Calculated properties

According to r²SCAN+U, Li3Cr4F12 (R-3, #148) has a mean atomic volume of 11.8 A^3/atom. At the r²SCAN level, YRhB4 (Cmmm, #65) shows a mean atomic volume of 10.2 A^3/atom.